1. VRuNi (space group P-6m2, #187): hybrid DFT (HSE06) elastic Debye temperature 446.3 K
2. Cs2AgCl (space group P4/mmm, #123): DFT (PBEsol) elastic Debye temperature 137.3 K